Calculated properties

1. amorphous SiO2 of low density, one triplet O2 molecule: r2SCAN on r2SCAN+rVV10 geometries (remark: not checked against measurements; the glass is a bond-switching model; the search can miss sites where the gas takes an electron or reacts) dissolution energy at the most favourable site (referenced to the free gas, negative for binding, 5-cell median) -0.10 eV